With r2SCAN, we obtain for YCoGa4 (space group Cmcm) a volume-specific absorption cross-section σ_abs/V of a small sphere in H₂O (400–700 nm) of 12 μm²/μm³ and a volume-specific absorption cross-section σ_abs/V of a small sphere in H₂O (700–1350 nm) of 4.4 μm²/μm³.
Calculations on AgBi2SbO6 (space group R3) with r2SCAN yield an average Bader volume per Ag atom of 18.7 Å^3, an average Bader volume per Bi atom of 18.7 Å^3, an average Bader volume per Sb atom of 9.5 Å^3 and an average Bader volume per O atom of 13.6 Å^3.
Calculations on BaPdZn (space group P63/mmc) with r2SCAN yield an incompressibility of 48 GPa.
Calculations on Ba5V3O12Cl (space group P63/m) with HSE06 yield a computed minimum direct band gap of 5.66 eV and a computed Eg^SOC of 5.62 eV.
Calculations on Pr3RuO7 (space group Amm2) with r2SCAN (remark: 4f moments left out) yield a slope of ln(magnetic moment) vs. ln(volume) of 0.04 and a bulk modulus −V(∂P/∂V) of 91.3 GPa.
Calculations on Na2LiAg3Cl6 (space group C2/m) with r2SCAN yield a cell volume per atom of 20.9 Å^3/atom.
Calculations on Sr3NiP2 (space group Pnma) with HSE06 yield a computed energy gap of 0.56 eV.
With r2SCAN, we obtain for Gd2YMg3RhIr2 (space group Amm2) a principal EFG component Vzz at the Gd site of 6.57 ×10²¹ V/m², a gadolinium electric field gradient (EFG) asymmetry parameter of 0.64, an unsigned quadrupole coupling constant (QCC) of Gd of 202 MHz, a highest zero-field quadrupole resonance frequency of the Gd nuclei of 108 MHz, a principal EFG component Vzz at the Y site of 3.56 ×10²¹ V/m² and an yttrium electric field gradient (EFG) asymmetry parameter of 0.60.